r²SCAN gives a (112) slab of NiGe2 (P4/mbm, No. 127) (without spin polarization) a work function of 4.68 eV.

r²SCAN gives a (11-23) slab of Zr2Fe3Co (R-3m, No. 166) a work function of 3.87 eV.

r²SCAN gives a (010) slab of Sc4ZrN5 (Cmmm, No. 65) a work function of 2.48 eV.

r²SCAN predicts that a (113) slab of RhIr3Si2 (P-4m2, No. 115) has a work function of 5.12 eV.

r²SCAN predicts that the (110) surface of CaTi2O4 (Cmcm) has a work function of 2.22 eV.

r²SCAN predicts that a (010) slab of HfTa2C2 (Immm, No. 71) has a work function of 3.88 eV.

r²SCAN predicts that a (001) slab of Mo2GeB2 (Pmmn, No. 59) has a work function of 4.58 eV.

r²SCAN gives a (10-10) slab of NiAs-type VP (P6_3/mmc, No. 194) a work function of 5.01 eV.

LDA gives the (10-10) surface of CdScHf2N2 (P63/mmc) a work function of 3.94 eV.

r²SCAN predicts that a (10-10) slab of ZrPd3 (P6_3/mmc, No. 194) has a work function of 4.78 eV.

r2SCAN+rVV10 predicts that the (21-31) surface of Y3IrO6 (R-3) has a work function of 4.37 eV.

r²SCAN gives the (211) surface of YHfIr2 (Fm-3m) a work function of 3.48 eV.